Computed values

KCuBr2 in Pa-3, no spin / DFT (r2SCAN) / K_0 10 GPa
IrAu3Zn5 in I4mm / DFT (r2SCAN) / K_0 146 GPa
ZnCd2MgPo4 in I-42m / r²SCAN+rVV10 / K_0 38 GPa
FeBe5 in F-43m, no spin / DFT-PBE / K_0 150 GPa